Computed values

Q: What does dielectric-dependent PBE0 give for the a-SiO2/3C-SiC insulator-semiconductor interface (remark: a learned potential made the glass; this method failed its lab check)?
A: The calculated Eg (insulator) is 9.830 eV.

Task: estimate the r2SCAN+rVV10 result for tetragonal AlGaAs2(112) [zincblende (110)] covered by cubic ZrRu(110).
Answer: shortest film–substrate distance 2.48 Å and potential step due to the interface dipole -0.15 eV